Simulation summary

formula & space group & case & method & remark & result \\
\hline
Pt2Si & I4/mmm & free-standing 2.96 nm thick (101) film, 27 atomic layers, both faces Pt-terminated and cut 0.82 Å above the next Si layer & RPBE on rescaled r2SCAN geometries & not checked against measurements & energy per atom relative to the bulk crystal at 0 K 0.070 eV/atom; excess energy per unit nominal surface area at 0 K 1.05 J/m^2 \\
Mo2 N1 & I4_1/amd & isolated [100] nanowire with a diameter of 0.93 nm, made, 24 atoms per repeat, as Mo16N8 & RPBE on rescaled r2SCAN geometries & not checked against measurements & energy per atom relative to the bulk crystal at 0 K 0.621 eV/atom; excess energy per unit nominal surface area at 0 K 1.90 J/m^2 \\
Al3 Pt2 & P-3m1 & isolated [10-10] nanowire with a diameter of 0.44 nm, made, 7 atoms per repeat, as Al4Pt3 & RPBE on rescaled r2SCAN geometries & not checked against measurements; partly reconstructed from the ideal cut & energy ΔE above the bulk crystal at T = 0 K with Pt metal as the reservoir for atoms in excess of stoichiometry 1.174 eV/atom; nominal-area surface energy γ (0 K, excess atoms at the chemical potential of bulk Pt metal) 1.27 J/m^2 \\
Al3 Ru2 & I4/mmm & freestanding 0.44 nm thick membrane with (110) surface orientation, made, 2 atomic layers & r2SCAN & not checked against measurements; magnetic here, unlike the bulk, perhaps spuriously & energy per atom relative to the bulk crystal at 0 K 0.891 eV/atom; excess energy per unit nominal surface area at 0 K 2.30 J/m^2 \\